DFT results

We ran HSE06 hybrid DFT on a Be–B defect pair (Be_Si–B_C) in 4H-silicon carbide (P6_3mc) (remark: B_C–Be_Si can rearrange into a lower defect; shallow levels aren't counted) and found that its lowest charge at which the defect is stable is -3 e.